the VZr₂CN₂ (010) surface [Imm2] (slab thickness = 9.0 Å) was studied in MACE-MPA-0 (machine-learned potential), where its surface formation energy equals 1.5 J m-2.
Within DFT (r2SCAN), Y₂C₃N₆ [C2/m] is found to have a formation energy per atom of -1.0 eV per atom.
An Ag-for-Mg substitution (AgMg) in Co₄ScMgB₄ [P4/mmm] (site fraction 1/4) was studied in DFT (r2SCAN), where its substitution energy E_sub equals 1.5 eV.
the Ni₂Ti₄P₃ (010) surface [Amm2] (slab thickness = 5.4 Å) was studied in HSEsol, where its DOS near EF (about ±0.2 eV) equals 0.652 states/eV per atom.
A (001)-oriented film of NaSbS₂ (sodium antimony disulfide) (thickness of about 11 Å, with substitution of the outermost Na by Ag) was studied in hybrid DFT (HSE06), where its calculated bandgap equals 0.9 eV.
Within PET-OMAD-S+D3(BJ) (machine-learned potential), InGaS2 [P63mc] is found to have an elastic constant C44 of 13.88 GPa and a Hill-averaged Poisson ratio of 0.275.
ZnCuHf₄ [P4/mcc] was studied in PET-OMat-S (machine-learned potential), where its polycrystalline shear modulus in the Voigt-Reuss-Hill approximation equals 27.72 GPa, its Hill-averaged Young's modulus equals 76.50 GPa, its elastic constant C11 equals 147.0 GPa, its elastic constant C12 equals 74.59 GPa, its elastic constant C13 equals 87.84 GPa and its elastic constant C33 equals 165.3 GPa.
Within hybrid DFT (HSE06), the In₄AuRh (101) surface [P4/mmm] (slab thickness = 7.4 Å) is found to have a work function Φ of 4.0 eV.